Simulation summary

We ran LDA on the (100) surface of NaAg4Br5 (space group C2/m) (6.0 Å film) (remark: doubtful: it includes the strain energy of another functional's geometry) and found that its γ_surf is 0.32 J m-2.
We ran SCAN on a neutral vacant P site (site 1 of 2) in MgSiP2O8 (space group Amm2) (24-atom cell, from the pure elements) (remark: doubtful: it includes the strain energy of another functional's geometry) and found that its defect formation energy is 9.99 eV.
When Cu2In2SSe3 (space group C2) is calculated with PET-MAD-S 1.6 (machine-learned potential), the average volume per atom is 23.7 Å³/atom.
When an isolated sheet of GeSb2S2Te2 (space group R3m) (1 layer) is calculated with rev-vdW-DF2 (remark: doubtful), the electron affinity (EA) is 5.63 eV.